First-principles data

Formula & Case & Functional & Remark & Energy of the segregated solute minus that of the solute on a substitutional site in bulk Al₃Sc [eV] \\
\hline
Mg substituting for Al at the Σ11 (113)[1-10] symmetric tilt grain boundary in L12 Al3Sc & substituting for Al 3.8 Å from the boundary plane, one solute atom per 1.11 nm² & r2SCAN meta-GGA & not checked against measurements & 0.01 \\